First-principles data

Crystal  Symmetry  System  Theory  WF [eV]
orthorhombic AgCu(001)  Cmmm  12.4-Å-thick slab  HSE06 hybrid DFT  3.98